Computed values

## gaseous ZnMe(OEt), name: ethoxo(methyl)zinc
G0W0@ωB97X-D3(BJ)//ωB97X-D3(BJ) results
remark: not checked against measurements
IE of occupied level 2, numbered from the top with degenerate levels merged: 9.9 eV
IE of occupied level 3, numbered from the top with degenerate levels merged: 11.0 eV
IE of occupied level 4, numbered from the top with degenerate levels merged: 13.2 eV
IE of occupied level 5, numbered from the top with degenerate levels merged: 13.2 eV
IE of occupied level 6, numbered from the top with degenerate levels merged: 13.8 eV
IE of occupied level 7, numbered from the top with degenerate levels merged: 13.9 eV

## amorphous Ga2O3, O atom (bonded to 3 Ga; 3.02 Å from the defect) at interstitial H (charge +1; as a hydroxyl; nearest metals Ga at 2.5 Å, Ga at 2.5 Å, Ga at 2.8 Å, Ga at 2.9 Å and Ga at 3.2 Å)
r²SCAN results
remark: not checked against measurements; a learned potential made the glass; includes a lasting rearrangement of the glass; without the cell's charged background, about 0.2 eV higher per unit of positive charge; with the core hole its sign may differ
initial-state contribution to the O 1s binding energy shift from the average over O atoms in the defect-free film: 0.73 eV
initial-state O 1s core-level shift (CLS) from the same atom's binding energy in the pristine structure: 0.05 eV

## In-Ga-Zn oxide (amorphous, 4:1:1 metal atomic ratio), O atom (bonded to 2 In and 2 Zn at 1.95 to 2.20 Å), pristine, quenched model 6
r2SCAN with semicore states results
remark: such values missed their lab check; a learned potential made the glass; the sign means little, as η is near 1
C_Q(¹⁷O): 1.88 MHz

## bare c(4×4)β-reconstructed AlAs(001) surface, reaction AsH2C(CH3)3(g) → AsHC(CH3)3* + H* (dissociative adsorption) at the two atoms of one dimer (bare As and bare As), at the center dimer of a dimer block, 1.28 nm² supercell
rev-vdW-DF2//r2SCAN+rVV10 results
remark: r2SCAN+rVV10 missed its lab check on barriers
activation barrier relative to the adsorbed state: 1.65 eV
ETS relative to separated reactants: 1.19 eV
overall barrier height, largest energy difference between any state and a later, higher one: 1.65 eV

## amorphous In-Ga-Zn oxide (In:Ga:Zn = 10:1:1), In atom (bonded to 5 O at 2.02 to 2.17 Å), defect-free, quenched sample 5
LAK on r2SCAN geometries results
remark: such values missed their lab check, which had only other elements; a learned potential made the glass
indium-115 quadrupolar coupling C_Q: -248 MHz

## a free-standing (111) film of 6 cation layers cut from polar orthorhombic (Pca21) HfO2, polar axis c, with 1 × (OH⁻ added on the positive face and H⁺ added on the negative face), doped with 1 La for Hf and 1 interstitial H per 45 Å² cell, dopants in the outermost cation layer at the polarization's negative face
r2SCAN+rVV10 results
remark: not checked against measurements
ECN_av(La): 6.4
average nearest-neighbor bond length of La: 2.438 Å
mean La Bader charge: 2.21 e
shortest La–H distance: 3.26 Å
average change in host bond vectors far from the dopant sites: 0.00 Å

## hydroxylated bixbyite In2O3(111) (3.4 bridging OH nm⁻²), reaction O-H* + AlCl3 → O-AlCl2* + HCl (first ligand exchange), 1.78 nm² surface cell
rev-vdW-DF2//r2SCAN+rVV10 results
remark: r2SCAN+rVV10 missed its lab check on barriers; the saddle may be that of another motion
activation barrier relative to the adsorbed state: 1.12 eV
ETS relative to separated reactants: -1.69 eV
barrier for the back reaction out of an intermediate: 0.34 eV
overall energy barrier including desorption (largest rise from any state to a later one): 1.39 eV

## AuSn (P63/mmc), NiAs-type, uniaxial tension along [0001], other stress components relaxed
RPBE results
remark: the same calculation in r2SCAN missed its lab check
ideal tensile strength (first maximum of the true stress): 2.92 GPa

## the gas-phase protolysis SiClI2CH3 + HI → SiClI3 + CH4
ωB97X-D3(BJ) results
ΔS_rxn at 298 K and 1 bar: -18.5 J/(mol K)
ZPE contribution to the enthalpy of reaction: 8.1 kJ mol⁻¹

## amorphous In-Ga-Zn oxide (In:Ga:Zn = 1:1:2), H atom (neighbours Zn at 1.61 Å (which has 3 O), Zn at 2.21 Å (4 O), In at 2.34 Å (6 O); nearest O at 2.34 and 2.52 Å) at an O vacancy with one H 4.3 Å away (charge 0; as H on metal; the missing O was bonded to 2 In and 2 Zn; the metals nearest to the vacant site are Zn at 1.9 Å, In at 2.1 Å, Zn at 2.2 Å, Zn at 2.6 Å and Zn at 3.2 Å)
LAK on r2SCAN geometries results
remark: a learned potential made the glass; it may ionize in a larger cell; this form is never the stable one in HSE06
Ns↑ − Ns↓ in the atom's PAW sphere: 0.007 electrons

## Al/Al(111), single adatom at an A-type step with alternating Al and Sb edge atoms
transition-state theory on RPBE with r2SCAN+rVV10's prefactor results
remark: the same calculation in r2SCAN+rVV10 missed its lab check on barriers; the adatom is metastable, as it's lower once it enters or rearranges the surface; the added element's arrangement is assumed
k_hop,down per path (T = 25 °C): 710000 s⁻¹
k_hop,down per path (T = 100 °C): 1.5e+07 s⁻¹
k_hop,down per path (T = 250 °C): 5.1e+08 s⁻¹
k_hop,down per path (T = 400 °C): 3.5e+09 s⁻¹

## monoclinic P21/c HfO2 co-doped with Ca (3.12%) and Ta (6.25%) on the cation sublattice, zero pressure, one Hf29Ta2CaO64 SQS
r²SCAN results
remark: not checked against measurements
orientationally averaged ε∞: 4.58